DFT results

PBEsol run on TiHfGa6 (space group P4/mmm) finished: volume per atom = 15.9 Å³ per atom
HSE06 run on Sr2CaO2ClBr (space group I4mm) finished: electron band mass = 0.34 m₀
rVV10 run on elemental selenium (space group P21, monoclinic) (remark: without LO-TO splitting) finished: highest Γ-point phonon frequency = 231 1/cm [measured: Se (trigonal selenium, P3121): highest zone-centre phonon 237 cm⁻¹ (single crystal, A1, Raman)]
LDA run on RbAsCl3F (space group P1, triclinic) (remark: doubtful: it includes the strain energy of another functional's geometry) finished: formation energy per atom = -1.58 eV per atom
SevenNet-0 (machine-learned potential) run on Fe5W (space group P-62m, hexagonal) (remark: without LO-TO splitting) finished: highest Γ-point phonon frequency = 254 1/cm
PBEsol run on Al2Ga2Cd3ZnCa2 (space group C2, monoclinic) finished: softest optical mode frequency at q = 0 (negative if unstable) = 48.49 1/cm
LDA run on ZnRb2H4 (space group I4/mmm, tetragonal) finished: formation energy per atom = -0.24 eV per atom
HSE06 run on Al2Ga2P3Sb (space group Cm, monoclinic) finished: avg. distance from Ga to its 4 NNs = 2.451 Å
SevenNet-0 (machine-learned potential) run on TaNb3C4 (space group Pm-3m) finished: softest optical mode frequency at q = 0 (negative if unstable) = 77.31 1/cm
r2SCAN run on Al4In3P7 (space group R3m, rhombohedral), +1.2% axial strain in the [1-100] direction finished: E(ε) − E(0) = 1.154 meV atom⁻¹, tension-positive uniaxial stress = 1.364 GPa
MACE-MPA-0 (machine-learned potential) run on Y3SbSe2 (space group Immm) finished: formation energy per atom = -1.58 eV per atom
HSE06 run on Be3Hg2ZnS6 (space group P3m1), -3.6% biaxial strain in the (0001) plane, other dimensions held finished: calculated minimum vertical band gap = 0.809 eV